We ran r2SCAN+U+rVV10 on Rb2MoI2Cl4 (I4/mmm) and found that its magnetic moment per atom is 0.0 Bohr magnetons per atom.
When Li<sub>2</sub>Cr<sub>3</sub>WO<sub>8</sub> (No. 9) is calculated with r2SCAN+U (remark: the magnetic order is undecided), the magnetic moment per atom is 0.3 Bohr magnetons per atom.
We ran r²SCAN on Rb<sub>4</sub>TeBr<sub>2</sub> (No. 139) and found that its magnetic moment per atom is 0.0 Bohr magnetons per atom.
When LiPmF<sub>4</sub> (No. 88) is calculated with r²SCAN (remark: 4f moments left out), the magnetic moment per atom is 0.0 Bohr magnetons per atom.
We ran r2SCANh on Y<sub>2</sub>PH<sub>3</sub> (No. 164) and found that its magnetic moment per atom is 0.0 Bohr magnetons per atom.
We ran r2SCAN+rVV10 on BiRhTe (P213) and found that its magnetic moment per atom is 0.0 Bohr magnetons per atom.
We ran r²SCAN on LaCu<sub>3</sub>Ga<sub>4</sub>O<sub>12</sub> (No. 204) and found that its magnetic moment per atom is 0.0 Bohr magnetons per atom.
When Rb<sub>2</sub>NiO<sub>3</sub> (No. 2) is calculated with r2SCAN+U, the magnetic moment per atom is 0.0 Bohr magnetons per atom.